First-principles data

Task: estimate the SevenNet-l3i5 (machine-learned potential) result for BaLa4Mg in P4/mmm.
Answer: mean atomic volume 37.7 A^3/atom

Q: What does HSE06 give for AuGaGeSe4 in C2?
A: The mean atomic volume is 25.1 A^3/atom.

Q: What does r²SCAN+SOC give for LaYBi2 in R-3m?
A: The mean atomic volume is 34.0 A^3/atom.

Task: estimate the PBEsol+D3(BJ) result for B4C2SeS in I-4.
Answer: mean atomic volume 9.1 A^3/atom

Task: estimate the r2SCAN result for ordered Ca3Sn0.75Si0.25O in Im-3m.
Answer: mean atomic volume 22.1 A^3/atom

Task: estimate the PBEsol result for Ba2CuH6 in I4/mmm (remark: doubtful: it relaxed to a cell whose proportions differ from the given one's by over 8%).
Answer: mean atomic volume 12.7 A^3/atom

Task: estimate the r²SCAN+D3(BJ)+SOC result for ZrPdGe in Pnma.
Answer: mean atomic volume 16.9 A^3/atom

Task: estimate the r2SCAN result for Sr2CaAl7 in P-4m2.
Answer: mean atomic volume 24.6 A^3/atom